Computed values

OsS2Br12 (space group C2/m, monoclinic) was studied in r²SCAN, where its maximum atom-resolved spin moment equals 1.297 μ_B.
Within r2SCAN+rVV10, Pd2AuTe6 (space group P-31m, trigonal) (biaxially strained by -2.4% in the (0001) plane) is found to have an E(ε) − E(0) of 11.46 meV per atom and an average in-plane stress (tensile positive) of -3.097 GPa.
Within r2SCAN+D3(BJ), C6H8Br4Hg2N2 (space group P-1) is found to have a calculated density of 4.104 g/cm³, a mean nearest-neighbour (NN) spacing of 1.516 Å, a lattice parameter a of 4.031 Å, a lattice constant b of 8.294 Å, a c-axis lattice parameter of 10.35 Å and a first-shell ⟨d⟩ at the Br site of 2.595 Å.
Within PBEsol+SOC, Cu3Au-type Ni3Sn (biaxially strained by +0.5% in the (001) plane) (remark: doubtful: the average over energy may be far from the value at the Fermi level itself, and can even change the other way) is found to have a D(E) averaged from about 0.2 eV below to about 0.2 eV above EF of 0.705 states/eV per atom.
Ba4ZnAg2Al (space group Cm, monoclinic) was studied in optPBE-vdW, where its D(E) averaged from about 0.4 eV below to about 0.4 eV above EF equals 0.946 states/eV per atom.
Pd2Al (space group Pnma) was studied in r²SCAN, where its computed band gap equals 0.00 eV.
Au2MoO4 (space group Fd-3m, cubic) was studied in LAK, where its average volume per atom equals 15.7 Å3/atom.
Ga2InAs2Sb (space group P3m1) was studied in GGA-PBEsol (remark: doubtful: differences from other cells or methods may come from unequal k-meshes, smearings or other settings), where its bulk modulus equals 58 GPa.